Al2 As1 S3 Sc2 (space group Imm2, orthorhombic) was studied in r2SCAN meta-GGA, where its density of states N(E) averaged over approximately E_F ± 0.4 eV equals 0.505 states/eV per atom, its highest Γ-point phonon frequency of the simulation cell equals 316.0 1/cm and its mixing enthalpy with respect to I4/mmm Sc4AsS3 and I4/mmm Al4AsS3 equals 96.38 meV per atom.
Within DFT (PBEsol), Ag2ScF5 (space group Immm) is found to have a static dielectric constant κ of 10.7.
In1 N4 Sc2 Y1 (space group C2/m, monoclinic) was studied in PET-OMAD-S+D3(BJ) (machine-learned potential), where its Voigt–Reuss–Hill shear modulus equals 120.8 GPa, its Hill Young's modulus E_H equals 299.2 GPa, its Poisson's ratio (Voigt–Reuss–Hill average) equals 0.239, its polycrystalline longitudinal sound velocity equals 7.621 km s⁻¹, its transverse elastic wave velocity in the polycrystal equals 4.464 km s⁻¹ and its Debye temperature (elastic) equals 644.0 K.
Ba2 Nb2 O7 (space group C2/m, monoclinic) (+1.5% uniaxial strain along [010]) was studied in GW (G₀W₀@PBEsol), where its calculated energy band gap equals 5.75 eV.
Ti3 W5 (space group P-4m2, tetragonal) was studied in EAM (force field), where its min. optical phonon freq. at Γ (imag. as negative) equals 115.3 1/cm.
As1 Ca1 Cd1 Sb1 Sr1 (space group Cmc21, orthorhombic) (-1% uniaxial strain along [100]) was studied in MACE-MPA-0 (machine-learned potential) (remark: without LO-TO splitting), where its ω_max(Γ) equals 200 1/cm.
Al6 As2 P1 Sb3 (space group P3m1, trigonal) was studied in M05, where its calculated minimum direct band gap equals 1.578 eV.
Within MACE-MPA-0 (machine-learned potential), Mo1 Nb5 (space group Cmmm, orthorhombic) (-3.6% uniaxial strain along [010]) is found to have a total energy per atom referenced to zero strain of 3.239 meV per atom and a uniaxial tensile stress (negative in compression) of -2.291 GPa.
Within DFT (PBEsol), Li1 O4 Rb1 Te1 (space group I-4, tetragonal) (remark: doubtful) is found to have a hole eff. mass (directional harmonic avg.) of 4.133 m₀.
Cu1 Mo6 Rh1 (space group Pm-3, cubic) was studied in MACE-MPA-0 (machine-learned potential), where its polycrystalline longitudinal sound velocity equals 6.236 km s⁻¹, its transverse elastic wave velocity in the polycrystal equals 2.891 km s⁻¹ and its Debye temperature (elastic) equals 391.2 K.
Within r2SCAN meta-GGA, Al1 As3 In3 Sb1 (space group Pmm2, orthorhombic) is found to have a theoretical density of 5.244 g/cm3, a mean nearest-neighbor separation of 2.588 angstrom, a cell parameter a of 4.313 angstrom, a b of 8.660 angstrom, a lattice parameter c of 6.087 angstrom and an average of the 4 shortest interatomic distances from the Al site of 2.503 angstrom.
BaCrF6 (space group R-3m) (+1% biaxial strain in the (0001) plane, other dimensions held) was studied in r2SCAN+rVV10, where its largest local magnetic moment (spin contribution) equals 1.782 μB, its total energy per atom referenced to zero strain equals 1.403 meV per atom and its mean in-plane stress σ_∥ (positive = tensile) equals 1.516 GPa.